Calculated properties

When PrAuSn (P63mc) is calculated with optPBE-vdW, the heat of formation is -0.86 eV atom⁻¹.
When δ-Sb2Te (+1.6% uniaxial strain along [1-100]) is calculated with vdW-DF, the density of electronic states g(E) within roughly 0.2 eV on either side of the Fermi level is 0.068 states/eV per atom, the strain energy per atom is 1.394 meV atom⁻¹ and the uniaxial stress (+ tensile, − compressive) is 0.637 GPa.
When Ag4BrCl3 (Amm2) is calculated with mBEEF, the atomic volume is 30.5 A^3/atom.
We ran PET-OMat-S (machine-learned potential) on Pt2Pd2Mg (Immm) and found that its atomic volume is 15.6 A^3/atom.
When RbKAuAs (Ama2) is calculated with TASK, the electron band mass is 0.42 m_e.
Experimentally, Ca (fcc, Fm-3m) has a band gap of 0 eV (a metal, no gap). When hcp calcium (P63/mmc) is calculated with PBEsol, the theoretical band-gap energy is 0.00 eV.
We ran PBEsol+SOC on HfCu4Zn (F-43m) and found that its density of electronic states g(E) within roughly 0.2 eV on either side of the Fermi level is 0.197 states/eV per atom.
When Y2InCu3O6 (C2/m) (at 4 GPa) is calculated with r2SCAN (remark: without LO-TO splitting), the highest phonon wavenumber at q = 0 (without LO–TO splitting) is 697 cm-1.